1. Hf3Os2IrGe3 (space group Ima2): r2SCAN, from the Fermi surface mean plasma frequency 2.50 eV
2. cubic iron trifluoride (space group Pm-3m, No. 221): G0W0 from r2SCAN spin-conserving E_g^dir (G0W0/r²SCAN) 5.90 eV, CBM spin splitting (G0W0, r²SCAN starting point) 0.00 eV, QP gap E_g from r2SCAN-based G0W0 5.90 eV, valence band edge spin splitting (G0W0 on r2SCAN) 0.00 eV
3. U3Os3Sb4 (space group I-43d), no spin: r2SCAN+rVV10 mass per unit volume 13.71 g/cm³, atomization energy per atom 5.67 eV/atom, total density of states (TDOS) at E_F 0.129 per eV per atom
4. NaYHg2O4 (space group R-3m, No. 166): r²SCAN net spin moment 0.00 μB per atom
5. manganese pyroantimonate (Mn2Sb2O7) (space group Fd-3m, No. 227): r²SCAN mass per unit volume 5.91 g/cm³, energy relative to competing phases 83 meV per atom, atomization energy per atom 4.54 eV/atom
6. zinc telluride (ZnTe) (space group P6422, No. 181): r2SCAN+rVV10 elastic shear modulus 31 GPa, tensile modulus 80 GPa [measured: ZnTe (F-43m): shear modulus 23.5 GPa, Young's modulus 61.1 GPa]
7. Li2CuGaP2 (space group I-42d, No. 122): r2SCAN+rVV10 mass per unit volume 3.93 g/cm³, energy relative to competing phases 36 meV per atom, atomization energy per atom 3.47 eV/atom
8. NaRuWO6 (space group P21): r2SCAN+U site magnetic moment (max.) 1.13 Bohr magnetons, J_s 0.00 T, energy change from FM to the most stable non-FM ordering -165.6 meV per magnetic atom
9. As8P8Te4 (space group P-1, No. 2): r²SCAN first-step O2 uptake by mass 23.6 %
10. Na2MnGeS4 (space group I-4): r²SCAN elastic shear modulus 8 GPa, tensile modulus 23 GPa
11. Tm4Nb2O11 (space group C2/m): PBE (remark: 4f moments left out) net spin moment 0.00 μB per atom
12. strontium monosilicide (SrSi) (space group P21/c, No. 14): r²SCAN mass per unit volume 3.49 g/cm³, energy relative to competing phases 77 meV per atom, atomization energy per atom 3.70 eV/atom [measured: SrSi (CrB type (CaSi isotype), Cmcm): density 3.39 g/cm³ (single crystal)]
13. LaNiBN (space group P4/nmm, No. 129): r²SCAN net spin moment 0.00 μB per atom
14. TiMn2 (space group P63/mmc): PBE net spin moment 0.00 μB per atom
15. LiNi3O4 (space group I4132, No. 214): r2SCAN+U E_form -1.35 eV/atom
16. Li5AlTe4 (space group P21/m, No. 11): PBE+D3 mass per unit volume 4.14 g/cm³
17. full-Heusler Fe2VSi, no spin: r²SCAN E_form -0.26 eV/atom
18. TaIr7 (space group Fmmm): r²SCAN elastic shear modulus 204 GPa, tensile modulus 515 GPa
19. ZrTiS6 (space group Pm): vdW-DF-cx net spin moment 0.00 μB per atom
20. K5Ni2O6 (space group Cm, No. 8): r²SCAN mass per unit volume 2.89 g/cm³, energy relative to competing phases 21 meV per atom, atomization energy per atom 3.67 eV/atom
21. LiAlSiO4 (space group Pna21): HSE06 E_form -2.90 eV/atom [measured: LiAlSiO4 (eucryptite): formation enthalpy -2123.3 kJ/mol (298.15 K)]
22. Na3Ge2Br7 (space group C2/m): r2SCAN+rVV10 E_form -1.14 eV/atom
23. lithium beryllium silicate (Li2BeSiO4) (space group I-42m, No. 121): r2SCANh theoretical E_g^dir 7.58 eV, mass per unit volume 2.80 g/cm³, energy relative to competing phases 84 meV per atom [measured: Li2BeSiO4 (liberite, Pc): density 2.688 g/cm³]
24. TaO2Cl2 (space group Cmmm, No. 65): HSE06 theoretical E_g^dir 2.05 eV